{"formula": "LaAuSi2", "sg": "Cmcm, No. 63", "xc": "r²SCAN", "average Bader volume of La [Å³]": 22.1, "average Bader volume of Au [Å³]": 24.0, "average Bader volume of Si [Å³]": 18.3}